{"formula": "dinickel germanide", "sg": "Pnma, orthorhombic", "case": "spin-restricted", "xc": "r²SCAN", "mass per unit volume [g cm⁻³]": 9.10, "cohesive energy per atom [eV per atom]": 4.65, "electronic DOS g(EF) [per eV per atom]": 0.507}
{"formula": "Cs3Lu2Cl9", "sg": "P-3m1, trigonal", "xc": "r²SCAN", "mass per unit volume [g cm⁻³]": 3.96, "formation energy with respect to competing phases [meV atom⁻¹]": 15, "cohesive energy per atom [eV per atom]": 4.12}
{"formula": "Ba12Cr9Sb3O34", "sg": "R3, rhombohedral", "xc": "r2SCAN+U", "mass per unit volume [g cm⁻³]": 6.00, "formation energy with respect to competing phases [meV atom⁻¹]": 10}
{"formula": "SrBiO2Cl", "sg": "I4mm, tetragonal", "xc": "r2SCAN+rVV10", "mass per unit volume [g cm⁻³]": 6.18, "formation energy with respect to competing phases [meV atom⁻¹]": 38, "cohesive energy per atom [eV per atom]": 4.53}
{"formula": "HfMnCo", "sg": "Imma, orthorhombic", "xc": "r²SCAN", "mass per unit volume [g cm⁻³]": 11.02, "cohesive energy per atom [eV per atom]": 5.06, "electronic DOS g(EF) [per eV per atom]": 0.653}
{"formula": "Cs2Rh3Hg2Pb5", "sg": "P6/mmm, hexagonal", "xc": "r²SCAN", "mass per unit volume [g cm⁻³]": 8.76, "formation energy with respect to competing phases [meV atom⁻¹]": 18, "cohesive energy per atom [eV per atom]": 2.94, "electronic DOS g(EF) [per eV per atom]": 0.47}
{"formula": "NpNi4Hg", "sg": "F-43m, cubic", "xc": "r²SCAN", "mass per unit volume [g cm⁻³]": 13.02, "formation energy with respect to competing phases [meV atom⁻¹]": -12, "cohesive energy per atom [eV per atom]": 4.12, "electronic DOS g(EF) [per eV per atom]": 0.46}
{"formula": "Zr6Sb2As", "sg": "P-62m, hexagonal", "xc": "r²SCAN", "mass per unit volume [g cm⁻³]": 7.34, "formation energy with respect to competing phases [meV atom⁻¹]": 4, "cohesive energy per atom [eV per atom]": 5.52, "electronic DOS g(EF) [per eV per atom]": 0.99}
{"formula": "Pr2GeCl2", "sg": "P-3m1", "xc": "GGA-PBE", "mass per unit volume [g cm⁻³]": 4.39, "formation energy with respect to competing phases [meV atom⁻¹]": -37}
{"formula": "Li3Sc3Pd2Sn3", "sg": "P3m1", "xc": "r²SCAN", "mass per unit volume [g cm⁻³]": 6.01, "formation energy with respect to competing phases [meV atom⁻¹]": 15, "cohesive energy per atom [eV per atom]": 3.86, "electronic DOS g(EF) [per eV per atom]": 0.092}
{"formula": "GdBiI5Br", "sg": "P1, triclinic", "xc": "r2SCAN+rVV10", "mass per unit volume [g cm⁻³]": 5.35, "formation energy with respect to competing phases [meV atom⁻¹]": 25, "cohesive energy per atom [eV per atom]": 3.06}
{"formula": "MnPdZnAl", "sg": "F-43m, cubic", "xc": "r²SCAN", "mass per unit volume [g cm⁻³]": 7.33, "cohesive energy per atom [eV per atom]": 3.52, "electronic DOS g(EF) [per eV per atom]": 0.336}
{"formula": "CmHfTaO6", "sg": "P-1", "xc": "r²SCAN", "mass per unit volume [g cm⁻³]": 10.16, "formation energy with respect to competing phases [meV atom⁻¹]": 15, "cohesive energy per atom [eV per atom]": 7.44}
{"formula": "AgAsSe2", "sg": "R-3m", "xc": "r²SCAN", "mass per unit volume [g cm⁻³]": 6.60, "formation energy with respect to competing phases [meV atom⁻¹]": 69, "cohesive energy per atom [eV per atom]": 2.78}
{"formula": "SnGeTe2", "sg": "R3m", "xc": "r2SCAN+rVV10", "mass per unit volume [g cm⁻³]": 6.27, "formation energy with respect to competing phases [meV atom⁻¹]": 23, "cohesive energy per atom [eV per atom]": 3.28}
{"formula": "BeCN2", "sg": "I-42d, tetragonal", "case": "spin-restricted", "xc": "r²SCAN", "mass per unit volume [g cm⁻³]": 2.16, "cohesive energy per atom [eV per atom]": 5.78}
{"formula": "CrVS4", "sg": "C2/m", "xc": "r²SCAN", "mass per unit volume [g cm⁻³]": 2.94, "formation energy with respect to competing phases [meV atom⁻¹]": 105, "cohesive energy per atom [eV per atom]": 4.19}
{"formula": "Ni2BeSi2", "sg": "P-3m1, trigonal", "xc": "r²SCAN", "mass per unit volume [g cm⁻³]": 5.41, "cohesive energy per atom [eV per atom]": 4.96, "electronic DOS g(EF) [per eV per atom]": 0.21}
{"formula": "LiMnN", "sg": "F-43m", "xc": "GGA-PBE", "mass per unit volume [g cm⁻³]": 4.32, "formation energy with respect to competing phases [meV atom⁻¹]": 248, "cohesive energy per atom [eV per atom]": 3.79}
{"formula": "BiCr2O6", "sg": "P-31m, trigonal", "xc": "r2SCAN+U", "mass per unit volume [g cm⁻³]": 6.54, "formation energy with respect to competing phases [meV atom⁻¹]": 77, "electronic DOS g(EF) [per eV per atom]": 0.41}
{"formula": "YPtGe", "sg": "P-6m2, hexagonal", "xc": "r²SCAN", "mass per unit volume [g cm⁻³]": 9.99, "formation energy with respect to competing phases [meV atom⁻¹]": 46, "cohesive energy per atom [eV per atom]": 5.75, "electronic DOS g(EF) [per eV per atom]": 0.47}
{"formula": "CsLi2Bi", "sg": "Pmmn, orthorhombic", "xc": "r²SCAN", "mass per unit volume [g cm⁻³]": 4.37, "formation energy with respect to competing phases [meV atom⁻¹]": -37, "cohesive energy per atom [eV per atom]": 2.15}
{"formula": "NiAs-type zirconium monotelluride", "sg": "P6_3/mmc, hexagonal", "xc": "r²SCAN", "mass per unit volume [g cm⁻³]": 7.53, "formation energy with respect to competing phases [meV atom⁻¹]": 82, "cohesive energy per atom [eV per atom]": 4.94, "electronic DOS g(EF) [per eV per atom]": 0.38}
{"formula": "brannerite-type manganese metavanadate", "sg": "C2/m, monoclinic", "xc": "r2SCAN+U", "mass per unit volume [g cm⁻³]": 4.14, "formation energy with respect to competing phases [meV atom⁻¹]": -20}